DFT results

CHGNet 0.3.0 (machine-learned potential) gives intermetallic Ba2CuAu (P63/mmc) (+1.5% uniaxial strain along [1-100], other dimensions held) a strain energy E_s of 0.757 meV/atom and a stress along the uniaxial loading direction (positive for tension) of 0.402 GPa. vdW-DF-cx gives scandium aluminum chloride (ScAlCl6) (C2) an enthalpy of formation of -2.00 eV/atom. HSE06 hybrid DFT predicts that Ta4AlW5 (P4/mmm) has a N(E) within ~0.2 eV of E_F of 0.578 states/eV per atom. optB88-vdW predicts that calcium lanthanum niobium oxide (Ca2LaNbO6) (R3) (at 8 GPa) has a V/N of 13.7 Å^3/atom. HSE06 hybrid DFT gives intermetallic Pd7Li (Fm-3m) (on the lattice of Pd7Ni) a calculated VBM–CBM gap of 0.00 eV. r2SCAN+rVV10 gives CaBeZn2O4 (I-42m) (remark: doubtful: it relaxed to a cell whose proportions differ from the given one's by over 8%) an electron effective mass of 0.32 m_e. r2SCAN meta-GGA gives Sn5GeSi4C2 (Cm) a V/N of 21.8 Å^3/atom. HSE06 hybrid DFT gives V3GaN (Cmcm) a calculated VBM–CBM gap of 0.00 eV. DFT (PBEsol) predicts that InGa3N3As (P3m1) has an enthalpy of formation of -0.14 eV/atom. AM05 gives Mg3Se2Te (Imm2) a V/N of 28.7 Å^3/atom. MACE-MPA-0 (machine-learned potential) gives CoTiNi2N (P4/mmm) a V/N of 10.9 Å^3/atom. r2SCAN meta-GGA predicts that K2HfF4Br2 (C2/m) has a mean electronic dielectric constant ε_∞ of 2.197 and a n_∞ (orientational average) of 1.482.